Calculated properties

r2SCAN meta-GGA run on orthorhombic La₂Ru₃ (space group #43) finished: worst-axis ρ0λ = 87.0 ×10⁻¹⁶ Ω m²
HSE06 hybrid DFT run on tetragonal Na₇O₂I₂Cl (space group #139) finished: computed Eg^dir = 3.64 eV, computed band gap including spin-orbit coupling = 3.59 eV, computed minimum direct band gap with spin-orbit coupling = 3.59 eV
r2SCAN meta-GGA run on orthorhombic CoZn₅ (space group #65) finished: magnetic moment = 0.00 μB/atom
r2SCAN meta-GGA run on orthorhombic Au₃In₂Ge (space group #36) finished: formation enthalpy = -0.09 eV atom⁻¹
r2SCAN meta-GGA run on tetragonal IrAl₅ (space group #140) finished: per-atom electron population of the occupied Ir(5d) states = 8.2, iridium 5d band centre (filled states only, Fermi level at zero) = -3.90 eV, per-atom electron population of the occupied Al(3p) states = 2.1, aluminum 3p band centre (filled states only, Fermi level at zero) = -3.92 eV
r²SCAN+rVV10 run on Rb3Np2HfS6 (space group C2/m) finished: N(EF) including spin-orbit coupling = 0.41 per eV per atom
r2SCAN meta-GGA run on hexagonal MgPt₂Zn₃ (space group #191) finished: worst-axis ρ0λ = 18.7 ×10⁻¹⁶ Ω m²
r²SCAN+rVV10 run on trigonal Sn₃Sb₂Se₆ (space group #147) finished: computed band gap including spin-orbit coupling = 0.00 eV
r²SCAN+rVV10 run on NbSeI3 (space group C2/c) finished: pressure derivative of the band gap = -43.5 meV/GPa, computed hydrostatic deformation potential of the gap (dE_g/dlnV) = 0.69 eV, computed direct-gap volume deformation potential aV = 1.02 eV, B = 15.8 GPa
r2SCAN meta-GGA run on monoclinic Sr₆PtAu₂ (space group #14) finished: computed band gap including spin-orbit coupling = 0.00 eV
r2SCAN meta-GGA run on cubic Pu₃CSb (space group #221) finished: computed band-gap energy = 0.00 eV
r2SCAN meta-GGA run on orthorhombic Sr₃Cu₉Ga₂ (space group #71) finished: gallium electric field gradient (Vzz) = 10.2 ×10²¹ V/m², EFG asymmetry parameter η at the Ga site = 0.12, absolute value of the nuclear quadrupole coupling constant of gallium = 42.4 MHz, highest nuclear quadrupole resonance frequency of gallium = 21.2 MHz